First-principles data

GW (G₀W₀@r2SCAN) predicts that GeAs2Te4 (R-3m) (+2.4% biaxial strain in the (0001) plane, other dimensions held) (remark: doubtful) has a calculated Eg^dir of 0.495 eV.
GAM gives the scandium copper selenide ScCuSe2 (P-421m) a calculated Eg^dir of 0.831 eV.